First-principles data

Within r2SCAN+rVV10, the reaction SiH2Cl* → SiHCl* + H* (decomposition of an adsorbed fragment; the group's H moves to a surface Si atom that is three or more bonds from its site, and its Si atom bonds to a surface Si atom that is two bonds from its site) at the two atoms of one dimer (Si-SiH2Cl and Ge-Cl) on otherwise clean Si(001)-(2×1) surface (in-plane supercell area 2.36 nm²) (remark: a bare dimer is flat rather than buckled in some state; its electronic state is in doubt) is found to have a zero-point energy correction to the activation energy of -0.10 eV.

The reaction O-H* + HfCl4 → O-HfCl3* + HCl (first ligand exchange) on hydroxylated α-Al₂O₃ substrate, (0001) face, bridging OH site density 15.3 nm⁻² (in-plane supercell area 1.37 nm²) was studied in r2SCAN+rVV10, where its ZPE contribution to the surface reaction barrier E_a, referenced to the adsorbed reactant equals -0.15 eV, its ΔE_ZPE of the TS with respect to the separated reactants equals -0.12 eV and its zero-point vibrational energy (ZPVE) correction to the adsorption energy of the reactant before it reacts equals 0.03 eV.

The reaction H* + H* → H2(g) (recombinative desorption) with one atom from each of two neighbouring top atoms that aren't dimerised (GeH-H and GeH-H) on H-terminated Si(001)-(2×1) (in-plane supercell area 2.36 nm²) was studied in r2SCAN+rVV10, where its zero-point energy correction to the activation energy equals -0.15 eV and its zero-point correction to ΔE_rxn, to the separated products equals -0.13 eV.

Within r2SCAN+rVV10, the etch step *WF4 + *F → WF5(g) (the W is an adatom, and takes F from the terrace) on W(110) at a terrace loading of 8.0 F/nm² (1.13 nm² slab cell) is found to have a ZPE correction to the activation energy of -0.01 eV.

Within r2SCAN+rVV10, the reaction O-SiH(NMe2)2* + H → O-SiH(NMe2)(NMeCH2)* + H2 (hydrogen abstraction by a radical; following O-H* + SiH(NMe2)3 → O-SiH(NMe2)2* + HNMe2; the grafted Si is bonded to one O of the surface) on α-cristobalite SiO₂(101) with single silanols (one OH per surface Si) at 4.9 per nm² (in-plane supercell area 1.63 nm²) is found to have a ZPE contribution to the surface reaction barrier E_a, referenced to the adsorbed reactant of -0.08 eV, a ΔE_ZPE of the TS with respect to the separated reactants of -0.07 eV, a zero-point vibrational energy (ZPVE) correction to the adsorption energy of the reactant before it reacts of 0.01 eV and a change in the reaction energy on including ZPE, for separated reactants going to separated products of -0.11 eV.

The reaction Hf(NMe2)3* → Hf(NMe2)2* + NMe2* (further dissociation; following Hf(NMe2)4 → Hf(NMe2)3* + NMe2*; the grafted Hf is bonded to three Ge of the surface) on bare Ge(100) with asymmetric dimers in a p(2×2) arrangement (in-plane supercell area 1.28 nm²) was studied in r2SCAN+rVV10, where its zero-point correction to the activation barrier (from an intermediate) equals -0.02 eV and its change in the calculated reaction energy on including ZPE equals -0.02 eV.

Within r2SCAN+rVV10, the ligand transfer F* + BCl3 → Cl* + BFCl2, which hands Cl to a top Si atom (originally bonded to 3 N and 1 F) on F/NH-terminated β-Si₃N₄(0001) (6.0 F/nm², 6.0 NH/nm²) (1.50 nm² slab cell) is found to have a zero-point energy contribution to the activation energy from the adsorbed state of -0.01 eV, a ZPVE correction to the saddle-point energy relative to isolated reactants of 0.01 eV, a ΔZPE_ads (before reaction) of 0.01 eV and a zero-point correction to ΔE_r, non-interacting reactants to non-interacting products of 0.00 eV.

The reaction O-H* + O-InMe2* → (O)2InMe* + CH4 (later ligand exchange; following O-H* + InMe3 → O-InMe2* + CH4; the grafted In is bonded to one O and one OH of the surface) on hydroxylated bixbyite In₂O₃(111) with 3.4×10¹⁴ cm⁻² bridging OH groups (in-plane supercell area 1.78 nm²) was studied in r2SCAN+rVV10, where its zero-point energy correction to the activation energy equals -0.13 eV and its zero-point correction to ΔE_rxn, to the separated products equals -0.07 eV.

Within r2SCAN+rVV10, the etch step *Zn + *OH + HF(g) → *Zn-F + H2O(g) (HF turning OH into H2O) on hydroxylated wurtzite ZnO(0001), with 5.6 bridging OH per nm² (1.08 nm² slab cell) (remark: the polar slab has an unscreened field; the saddle covers only a later part of the step) is found to have a zero-point energy (ZPE) contribution to the barrier height, relative to the path's starting point of -0.04 eV and a ZPVE correction to the saddle-point energy relative to isolated reactants of 0.13 eV.

The reaction H* + H* → H2(g) (recombinative desorption) at two neighbouring top atoms (Si-H and Si-H) on H-saturated 4H-SiC(0001) (in-plane supercell area 0.98 nm²) was studied in r2SCAN+rVV10, where its zero-point energy correction to the activation energy equals -0.15 eV and its zero-point correction to ΔE_rxn, to the separated products equals -0.21 eV.

The reaction Hf(NEtMe)4 → Hf(NEtMe)3* + NEtMe* (dissociative adsorption) on bare m-ZrO₂(1̄11) (in-plane supercell area 1.33 nm²) was studied in r2SCAN+rVV10 (remark: a more strongly bound state lies off this path; crowded by its periodic images), where its ZPE contribution to the surface reaction barrier E_a, referenced to the adsorbed reactant equals 0.03 eV.

The reaction SiMe3* → SiMe2* + Me* (further dissociation; following SiMe3(NMe2) → SiMe3* + NMe2*; the grafted Si is bonded to one Pt of the surface) on uncovered Pt(111) surface (in-plane supercell area 1.07 nm²) was studied in r2SCAN+rVV10 (remark: its electronic state is in doubt), where its zero-point-energy correction to the energy barrier from the initial state of the path equals -0.04 eV.